Simulation summary

At the mBEEF level, Sr2Au2AsP (Amm2) (remark: doubtful: it includes the strain energy of another functional's geometry) shows an energy relative to the composition-weighted average of SrAuP and SrAuAs in their Cmc21 forms of 2.007 meV/atom.